* thortveitite-type scandium digermanate: PBEsol lowest zone-center optical phonon frequency (negative if imaginary) -48.10 1/cm
* GdMoN3 (Cmcm): r2SCAN lowest zone-center optical phonon frequency (negative if imaginary) 86.14 1/cm
* InAlP2 (P3m1), at 2 GPa: PBEsol lowest zone-center optical phonon frequency (negative if imaginary) 68.45 1/cm, lattice thermal conductivity at 300 K, averaged over x, y and z 34.96 W m-1 K-1, in-plane (⊥ c) lattice thermal conductivity at 300 K 39.18 W m-1 K-1, lattice thermal conductivity κ_L along c at 300 K 26.51 W m-1 K-1, lattice thermal conductivity (κ_xx + κ_yy + κ_zz)/3 at 300 K with one isotope per element 35.06 W m-1 K-1
* Zr6FeIn2 (P-62m): r2SCAN lowest zone-center optical phonon frequency (negative if imaginary) 61.71 1/cm
* digallium trisulfide (C2/m): LDA lowest zone-center optical phonon frequency (negative if imaginary) 35.45 1/cm
* SrPbFeTaO6 (F-43m): PET-OMat-S (machine-learned potential) (remark: not the ground state) lowest zone-center optical phonon frequency (negative if imaginary) -70.72 1/cm
* LiCaSb (P4/nmm): PBEsol lowest zone-center optical phonon frequency (negative if imaginary) 78.52 1/cm
* Rb4AuCl3 (Pm-3m): r2SCAN lowest zone-center optical phonon frequency (negative if imaginary) 24.92 1/cm
* PbFe2I6 (C2/m): rVV10 lowest zone-center optical phonon frequency (negative if imaginary) 26.77 1/cm
* InGa3NP2As (Pmm2): PBEsol lowest zone-center optical phonon frequency (negative if imaginary) 72.85 1/cm
* MgZn2SSe2 (I-4m2), +3% biaxial strain in the (100) plane: PBEsol lowest zone-center optical phonon frequency (negative if imaginary) 63.55 1/cm, lattice thermal conductivity at 300 K, averaged over x, y and z 10.74 W m-1 K-1, in-plane (⊥ c) lattice thermal conductivity at 300 K 12.21 W m-1 K-1, lattice thermal conductivity (κ_xx + κ_yy + κ_zz)/3 at 300 K with one isotope per element 11.14 W m-1 K-1
* K2TlAsF6 (R3): SevenNet-l3i5 (machine-learned potential) lowest zone-center optical phonon frequency (negative if imaginary) 22.09 1/cm